We ran HSE06 (partly with r²SCAN force constants) + T-matrix and Boltzmann transport on Sr at a substitutional site in diamond cubic Si (charge +1, 1 unpaired electron, Sr relaxed off the site, no free-carrier scattering, 1e20 defects/cm³, 300 K, relaxation-time approximation) (remark: the same calculation in r2SCAN missed its lab check on dopants that give free carriers; leaves out scattering by the defect's spin or reorientation; rough, as its spin state depends on the k-points; rough, as an atom is too loosely held to be harmonic) and found that its frequency below which phonons carry 50% of the heat is 1.7 THz and its Λ_ph at 50% cumulative κ_ph is 170 nm.
We ran PBEsol (partly with r²SCAN force constants) + T-matrix and Boltzmann transport on O at an interstitial site in hexagonal InN (charge +1, 1 unpaired electron, no free-carrier scattering, 1e20 defects/cm³, 300 K, relaxation-time approximation) (remark: the same calculation in r2SCAN missed its lab check on dopants that give free carriers; the defect's scattering is probably a little low; leaves out scattering by the defect's spin or reorientation; from a small supercell, whose images affect the defect strongly; the host's gap nearly or wholly closes in this functional; rough, as an atom is too loosely held to be harmonic) and found that its frequency below which phonons carry 50% of the heat is 1.6 THz and its Λ_ph at 50% cumulative κ_ph is 150 nm.
When Bi replacing As in zinc-blende InAs (neutral, 1e20 defects/cm³, 300 K, relaxation-time approximation) is calculated with r²SCAN + T-matrix and Boltzmann transport (remark: this method missed its lab check; the host's gap nearly or wholly closes in this functional), the frequency below which phonons carry 50% of the heat is 0.93 THz and the Λ_ph at 50% cumulative κ_ph is 230 nm.
We ran HSE06 (partly with r²SCAN force constants) + T-matrix and Boltzmann transport on Ta replacing Al in B3 AlAs (charge +2, no free-carrier scattering, 1e20 defects/cm³, 300 K, relaxation-time approximation) (remark: the same calculation in r2SCAN missed its lab check on dopants that give free carriers; the defect's scattering is probably a little low; from a small supercell, whose images affect the defect strongly) and found that its frequency below which phonons carry 50% of the heat is 1.6 THz and its Λ_ph at 50% cumulative κ_ph is 77 nm.
When Sr replacing Si in β-Si3N4 in P63/m (charge -2, Sr relaxed off the site, like an interstitial beside a vacancy, no free-carrier scattering, 1e20 defects/cm³, 300 K, relaxation-time approximation) is calculated with HSE06 (partly with r²SCAN force constants) + T-matrix and Boltzmann transport (remark: the same calculation in r2SCAN missed its lab check on dopants that give free carriers; the defect's scattering is probably a little low; this method makes the pure crystal's conductivity far too high), the frequency below which phonons carry 50% of the heat is 3.2 THz and the Λ_ph at 50% cumulative κ_ph is 120 nm.
We ran PBEsol (partly with r²SCAN force constants) + T-matrix and Boltzmann transport on Mn replacing In in bixbyite In2O3 (C2-symmetric In site, charge +1, 3 unpaired electrons, no free-carrier scattering, 1e20 defects/cm³, 300 K, relaxation-time approximation) (remark: the same calculation in r2SCAN missed its lab check on dopants that give free carriers; the defect's scattering is probably a little low; leaves out scattering by the defect's spin or reorientation) and found that its frequency below which phonons carry 50% of the heat is 1.4 THz and its Λ_ph at 50% cumulative κ_ph is 130 nm.
We ran r²SCAN + T-matrix and Boltzmann transport on Cu replacing Si in 4H-SiC in P63mc (4H polytype, hexagonal (h) Si site, charge -2, 1 unpaired electron, no free-carrier scattering, 1e20 defects/cm³, 300 K, relaxation-time approximation) (remark: this method missed its lab check on dopants that give free carriers; the defect's scattering is probably a little low; leaves out scattering by the defect's spin or reorientation; rough, as its electronic state depends on the k-points; sensitive to a small gap between the defect's levels) and found that its frequency below which phonons carry 50% of the heat is 2.4 THz and its Λ_ph at 50% cumulative κ_ph is 1600 nm.